Simulation summary

one W atom on a free-standing pristine WS2 monolayer with the trigonal prismatic 1H structure was studied in HSE06+rVV10 on r2SCAN+rVV10 geometries (remark: the same calculation in r2SCAN+rVV10 missed its lab check), where its energy relative to the free atom (at the transition state for passing through) equals 0.83 eV.
The reaction N-H* + SiH3(NMe2) → N-SiH3* + HNMe2 (first ligand exchange) on β-Si3N4(0001) surface with 6.0 NH2/nm² and 6.0 NH/nm² (slab area 1.50 nm² per cell) was studied in r2SCAN+rVV10, where its length of the new Si-N bond in the product equals 1.71 Å.
The reaction HfCp2Me2 → Hf(C5H5)Me2* + C5H5* (HfCp2Me2 = bis(cyclopentadienyl)dimethylhafnium) on bare Ru(0001) (1.01 nm² cell) was studied in r2SCAN+rVV10 (remark: this method missed its lab check on barriers; a higher saddle may lie on the way), where its transition-state energy (relative to the separated reactants) equals -2.44 eV.
Within RPBE on rev-vdW-DF2 geometries, single Ta atom on freestanding 1H-NbS2 monolayer with an S divacancy formed by removing the top and bottom S atoms of one column (remark: not checked against measurements) is found to have a barrier to pass through the sheet from its deepest site of 1.56 eV.